formula	space group	case	functional	result
NiCu4	-	(110)-oriented slab, about 8 Å thick ({210} on the underlying cubic axes), with Ru for the outermost Cu	r2SCAN	electronic density of states near the Fermi level (within about 0.2 eV) 0.614 states/eV per atom; DOS spin polarization near EF -47.03 %; largest on-site spin moment 2.045 μB
(100)-oriented BaPd2SnSb surface	P4/nmm	9.3 Å film	PBEsol	surface energy γ 0.83 J/m²